transition-state theory on optB88-vdW//r2SCAN+rVV10 gives tricarbonyl(trimethylenemethane)ruthenium adsorbed on a full inhibitor layer of butanethiol (bound by BuSH → C4H9S* + ½ H2; 6.1 per nm²) on clean tungsten (110) surface (supercell area 1.48 nm², p_gas = 10 Pa) (remark: not checked against measurements; with estimated vibrations) a log10 of the equilibrium fractional coverage by the intact molecule at 250 °C, ignoring reactions of -10.4.
transition-state theory on r2SCAN+rVV10 gives the reaction [C4H9S]* + Ru(EtCp)2 → EtCp* + [C4H9S]Ru(EtCp) (Ru(EtCp)2 = bis(ethylcyclopentadienyl)ruthenium) at a full inhibitor layer of butanethiol (bound by BuSH → C4H9S* + ½ H2; 5.9 per nm²) on clean copper (100) surface (supercell area 1.01 nm², p_gas = 10 Pa) (remark: not checked against measurements; a surface atom is drawn up, over an unknown barrier; an inhibitor lifts off the surface, over an unknown barrier; crowded by its periodic images; from a constrained structure, not a true saddle; with estimated vibrations) a log10 of the prefactor of the reaction from the adsorbed state in s⁻¹ at 250 °C of 13.7 and a log10 of the surface reaction rate constant relative to the adsorbed state, k in s⁻¹, T = 250 °C of -37.1.
optB88-vdW//r2SCAN+rVV10 predicts that the reaction O-H* + Y(MeCp)3 → O-Y(MeCp)2* + MeCpH (Y(MeCp)3 = tris(methylcyclopentadienyl)yttrium) at a full inhibitor layer of butanethiol (bound by BuSH + OH* → C4H9S* + H2O; 3.3 per nm²), less one molecule per cell, on a-HfO2 slab with 6.7 surface OH per nm² (in-plane cell area 1.19 nm²) (remark: not checked against measurements; one patch of a glass that a learned potential made; the separated products may be too high) has a reaction energy including product desorption, relative to the separated reactants of -0.47 eV.
transition-state theory on r2SCAN+rVV10 predicts that MoF6 adsorbed on a full inhibitor layer of (dimethylamino)trimethylsilane (bound by SiMe3(NMe2) → SiC5H14N* + ½ H2; 2.0 per nm²), less one molecule per cell, on bare Mo(110) (1.54 nm² cell, gas at 10 Pa) (remark: not checked against measurements; with estimated vibrations) has a log10 of the equilibrium fractional coverage by the intact molecule at 400 °C, ignoring reactions of 0.0.
rev-vdW-DF2//r2SCAN+rVV10 gives the reaction [C6H6N]* + Ru(chd)(CO)3 → [C6H6N]Ru(chd)(CO)2* + CO (Ru(chd)(CO)3 = tricarbonyl(1,3-cyclohexadiene)ruthenium) at a full inhibitor layer of aniline (bound by aniline → C6H6N* + ½ H2; 4.5 per nm²) on bare TiN(100) (1.78 nm² cell) (remark: not checked against measurements; from a constrained structure, not a true saddle) a transition-state energy relative to the separated reactants of 4.66 eV and an activation energy from the adsorbed state of 5.08 eV.
transition-state theory on optB88-vdW//r2SCAN+rVV10 predicts that the reaction [C6H12BO2]* + Ru(tmm)(CO)3 → [C6H12BO2]Ru(tmm)(CO)2* + CO (Ru(tmm)(CO)3 = tricarbonyl(trimethylenemethane)ruthenium) at a full inhibitor layer of pinacolborane (bound by HBpin + H* → BC6H12O2* + H2; 1.7 per nm²) on amorphous Si3N4 with 4.3 NH2 and 4.3 NH per nm² (1.16 nm² cell, gas at 10 Pa) (remark: not checked against measurements; its edge-sharing tetrahedra may be unusually reactive; one patch of a glass that a learned potential made; the slab has a lower form; with estimated vibrations) has a kB T² d ln k/dT for the reaction from the adsorbed state at 250 °C of 2.02 eV, a log10 of the surface reaction rate constant relative to the adsorbed state, k in s⁻¹, T = 250 °C of -6.0, a log10 kr (reverse reaction, kr in s⁻¹) at 250 °C of 9.6 and a log10 of the fraction of impinging molecules that react at 250 °C of -17.3.
optB88-vdW//r2SCAN+rVV10 gives the reaction Hf(MeCp)2Me(OMe) → C14H19HfO* + H* (by C-H scission; Hf(MeCp)2Me(OMe) = methoxo(methyl)bis(methylcyclopentadienyl)hafnium) on bare NiAl(110) (0.92 nm² cell) (remark: r2SCAN+rVV10 missed its lab check on barriers) an activation energy from the adsorbed state of 1.18 eV and a transition-state energy relative to the separated reactants of -0.11 eV.
r2SCAN+rVV10 predicts that the reaction RuO4 → RuO4* (between the inhibitors) at a full inhibitor layer of butanoic acid (bound by nPrCOOH → C4H7O2* + ½ H2; 6.3 per nm²) on clean ruthenium (0001) surface (in-plane cell area 1.57 nm²) (remark: not checked against measurements; the inhibitors move aside, over an unknown barrier; the top may be a constrained point on the way into the layer) has a transition-state energy relative to the separated reactants of 1.70 eV.
r2SCAN+rVV10 predicts that the reaction [C4H9S]* + Hf(NMe2)4 → NMe2* + [C4H9S]Hf(NMe2)3 (Hf(NMe2)4 = tetrakis(dimethylamido)hafnium) at a full inhibitor layer of butanethiol (bound by BuSH + NH2* → C4H9S* + NH3; 3.4 per nm²), less one molecule per cell, on Si(100)(2×1) saturated with one NH2/H pair per dimer (all NH2 on one side of the row) (in-plane cell area 1.18 nm²) (remark: not checked against measurements; from a constrained structure, not a true saddle) has a transition-state energy relative to the separated reactants of 0.09 eV and an activation energy from the adsorbed state of 0.94 eV.
optB88-vdW//r2SCAN+rVV10 gives MoCl5 adsorbed on a full inhibitor layer of butanethiol (bound by BuSH + OH* → C4H9S* + H2O; 5.8 per nm²) on OH-terminated hexagonal La2O3(0001) at a coverage of 10.0 OH nm⁻² (in-plane cell area 1.20 nm²) (remark: not checked against measurements; the slab has a lower form; the surface has many forms, and lower ones may exist) an adsorption energy for molecular (undissociated) adsorption, negative if favourable of -0.66 eV.
rev-vdW-DF2//r2SCAN+rVV10 predicts that the reaction O-[C3H9Si]* + Cu(dmap)2 → O-Cu(dmap)* + [C3H9Si]dmap (Cu(dmap)2 = bis(1-dimethylamino-2-propoxo)copper) at a full inhibitor layer of (dimethylamino)trimethylsilane (bound by SiMe3(NMe2) + H* → SiC3H9* + C2H7N; 0.7 per nm²) on methylated a-SiO2 (SiOCH model) with 2.8 Si-CH3 and 1.4 OH per nm² (in-plane cell area 1.45 nm²) (remark: not checked against measurements; one patch of a glass that a learned potential made; the slab may have a lower form) has a transition-state energy relative to the separated reactants of 0.72 eV, an activation energy from the adsorbed state of 1.51 eV, a reaction energy from the separated reactants to the adsorbed products of 0.01 eV and a reaction energy including product desorption, relative to the separated reactants of 0.50 eV.
transition-state theory on HSE06-D3(BJ)//r2SCAN+rVV10 gives the reaction [C4H9O3P]H* + HfCl4 → [C4H9O3P]HfCl3* + HCl at a full inhibitor layer of butylphosphonic acid (bound by BuPO3H2 + OH* → PC4H10O3* + H2O; 1.4 per nm²) on amorphous WO3 with an OH density of 4.1 nm⁻², as a model of native W oxide (supercell area 1.46 nm², p_gas = 10 Pa) (remark: not checked against measurements; an unconfirmed saddle; one patch of a glass that a learned potential made; with estimated vibrations) a log10 of net reaction events per site per second at 150 °C, disregarding competing reactions of 4.2, a log10 of net reaction events per site per second at 250 °C, disregarding competing reactions of 4.1 and a log10 of net reaction events per site per second at 350 °C, disregarding competing reactions of 4.1.
transition-state theory on optB88-vdW//r2SCAN+rVV10 gives (cyclopentadienyl)tris(dimethylamido)hafnium adsorbed on (0001) surface of wurtzite CoO bearing 5.7 bridging OH groups per square nanometre, representing cobalt native oxide (in-plane cell area 1.40 nm²) (remark: not checked against measurements; includes a rearrangement of the surface; this method nearly closes the oxide's gap) an Arrhenius activation energy for molecular desorption (250 °C) of 1.52 eV, a common logarithm of k_des in s⁻¹ for the molecularly adsorbed species leaving intact at 150 °C of 5.3, a common logarithm of k_des in s⁻¹ for the molecularly adsorbed species leaving intact at 250 °C of 8.7, a common logarithm of k_des in s⁻¹ for the molecularly adsorbed species leaving intact at 350 °C of 11.1 and a common logarithm of k_des in s⁻¹ for the molecularly adsorbed species leaving intact at 450 °C of 12.8.
transition-state theory on ωB97M-V//r2SCAN+rVV10 predicts that tetrakis(tert-butoxo)hafnium adsorbed on (0001) face of 4H-SiC with a single hydrogen atom on every outermost silicon (supercell area 1.56 nm², p_gas = 10 Pa) (remark: not checked against measurements; on the hexagonally stacked one of this polytype's two terraces) has a log10 of the equilibrium fractional coverage by the intact molecule at 250 °C, ignoring reactions of -7.3.
transition-state theory on ωB97M-V//r2SCAN+rVV10 gives the reaction O-H* + InMe3 → O-InMe2* + CH4 (InMe3 = trimethylindium) at a full inhibitor layer of (dimethylamino)trimethylsilane (bound by SiMe3(NMe2) + H* → SiC3H9* + C2H7N; 2.7 per nm²) on a-Al2O3 slab with 7.2 surface OH per nm² (supercell area 1.11 nm², p_gas = 10 Pa) (remark: not checked against measurements; from a constrained structure, not a true saddle; one patch of a glass that a learned potential made; the slab has a lower form; with estimated vibrations) a kB T² d ln k/dT for the reaction from the adsorbed state at 250 °C of 0.83 eV, a log10 of the surface reaction rate constant relative to the adsorbed state, k in s⁻¹, T = 250 °C of 3.3, a log10 kr (reverse reaction, kr in s⁻¹) at 250 °C of -11.6 and a log10 of the fraction of impinging molecules that react at 250 °C of -7.2.
transition-state theory on r2SCAN+rVV10 gives the reaction O-[C4H12NSi]* + MoCl5 → O-MoCl4* + [C4H12NSi]Cl at a full inhibitor layer of bis(dimethylamino)dimethylsilane (bound by SiMe2(NMe2)2 + H* → SiC4H12N* + C2H7N; 2.0 per nm²) on a-MoO3 surface (4.1 OH nm⁻²) representing the native oxide of molybdenum (supercell area 1.46 nm², p_gas = 10 Pa) (remark: not checked against measurements; a structure isn't fully relaxed; one patch of a glass that a learned potential made; with estimated vibrations) a log10 of net reaction events per site per second at 250 °C, disregarding competing reactions of -2.0, a log10 of net reaction events per site per second at 400 °C, disregarding competing reactions of -1.9 and a log10 of net reaction events per site per second at 550 °C, disregarding competing reactions of -1.7.
transition-state theory on optB88-vdW//r2SCAN+rVV10 predicts that the reaction Ru(tmm)(CO)3 → Ru(tmm)(CO)2* + CO (Ru(tmm)(CO)3 = tricarbonyl(trimethylenemethane)ruthenium) at a full inhibitor layer of (dimethylamino)trimethylsilane (bound by SiMe3(NMe2) + H* → SiC3H9* + C2H7N; 3.3 per nm²) on Si0.5Ge0.5(100) with OH on the Si end and H on the Ge end of each dimer, placed on alternate sides of the row (supercell area 1.22 nm², p_gas = 10 Pa) (remark: not checked against measurements; from a constrained structure, not a true saddle; one random arrangement of the alloy; with estimated vibrations) has a log10 of the surface reaction rate constant relative to the adsorbed state, k in s⁻¹, T = 250 °C of -48.1.
transition-state theory on HSE06-D3(BJ)//r2SCAN+rVV10 gives MoF6 adsorbed on GaN(0001) with 3/4 ML OH and 1/4 ML H2O on the top-layer Ga atoms (in-plane cell area 1.05 nm²) (remark: not checked against measurements; includes a surface proton's move; the polar slab has an unscreened field; the slab has a lower form) an Arrhenius activation energy for molecular desorption (250 °C) of 1.63 eV, a common logarithm of k_des in s⁻¹ for the molecularly adsorbed species leaving intact at 150 °C of -0.4, a common logarithm of k_des in s⁻¹ for the molecularly adsorbed species leaving intact at 250 °C of 3.3, a common logarithm of k_des in s⁻¹ for the molecularly adsorbed species leaving intact at 350 °C of 5.8 and a common logarithm of k_des in s⁻¹ for the molecularly adsorbed species leaving intact at 450 °C of 7.6.